{"compound": "scission of Si₂H₆* into SiH₃SiH₂* and H* on Si-terminated MnP-type RhSi(011) (cell axes ordered b < a < c)", "method": "harmonic transition-state theory on RPBE//rev-vdW-DF2", "remark": "no saddle, as the path falls straight to the products", "log10 k_fwd (s⁻¹) at 200 °C": 12.2, "log10 k_fwd (s⁻¹) at 300 °C": 12.3, "log10 k_fwd (s⁻¹) at 400 °C": 12.4, "log10 of the reactive sticking coefficient at 300 °C": -5.7}
{"compound": "amorphous InGaZnO₄ (a-InGaZnO₄)", "system": "H atom (of a hydroxyl; nearest O at 0.978 and 1.97 Å; its O has Zn at 1.96 Å (which has 5 O), Zn at 2.10 Å (4 O), In at 2.25 Å (5 O)) at interstitial H (charge -1; as a hydroxyl; nearest metals Zn at 2.4 Å, In at 2.6 Å, In at 2.6 Å, Zn at 2.8 Å and In at 3.2 Å)", "method": "HSE06 on r2SCAN geometries", "remark": "such values missed their lab check, which had only other elements; a learned potential made the glass; it may ionize in a larger cell; metals trap two of the electrons, and in HSE06 such forms are almost never as stable as charge +1; includes a lasting rearrangement of the glass", "nuclear quadrupole coupling constant C_Q of ²H [MHz]": 0.258, "EFG asymmetry parameter η": 0.06}
{"compound": "Al₀.₆₇Sc₀.₃₃N:La (16.7 cat%), layered hexagonal structure with the layers fixed flat", "system": "clamped to the wurtzite phase's (0001) plane at -3% biaxial strain, one quasi-random Al24Sc16La8N48 cell", "method": "HSE06 on r2SCAN+rVV10 geometries", "remark": "this method missed its lab check", "calculated VBM–CBM gap (counting any defect levels) [eV]": 2.91}
{"compound": "bare C54 TiSi₂(001) surface", "system": "inhibitor layer of acetic acid (bound by AcOH → C2H3O2* + H*), 1.57 nm² cell", "method": "RPBE//r2SCAN+rVV10", "remark": "r2SCAN+rVV10 missed its lab check on layers' densities and losses; the slab has a lower form", "full-layer coverage, until sites run out or further molecules gain over 1.5 eV less than the first [molecules per nm²]": 3.8}
{"compound": "N_O in amorphous In-Ga-Zn-O (In:Ga:Zn = 10:1:1)", "system": "at an O site originally bonded to Zn at 2.03 Å, In at 2.13 Å, In at 2.16 Å, In at 2.37 Å, Fermi level at the conduction band minimum, against ½N2 and ½O2", "method": "DD-PBE0", "remark": "a learned potential made the glass; not checked against measurements, and a related check on crystals missed; one site in one model; includes a lasting rearrangement of the glass", "formation energy in charge state +1 [eV]": 5.10}
{"compound": "4H-SiC", "system": "N_{C}–Nᵢ pair, 4H polytype, charge 0, Cs symmetry, local vibrational mode: the 3rd highest of 5", "method": "RPBE at r2SCAN's lattice", "harmonic vibrational frequency [1/cm]": 1002}
{"compound": "W₂CoB₂", "space_group": "Immm, No. 71", "system": "r2SCAN structure, axes a < b < c", "method": "LAK", "average Fermi velocity [×10⁵ m/s]": 4.35}
{"compound": "unsupported 5-cation-layer (111) slab cleaved from ferroelectric o-HfO₂ (Pca21)", "system": "polar axis c, with 1 × (O added as a peroxide) on each face per 45 Å² cell", "method": "one-shot HSE06 on r2SCAN+rVV10 orbitals and geometries", "remark": "this method missed its lab check; the k-mesh can miss a band edge", "IE from the bulk valence band edge (P⁺ face) [eV]": 7.19, "ionisation energy I from bulk Ev at the surface with negative bound charge [eV]": 9.70}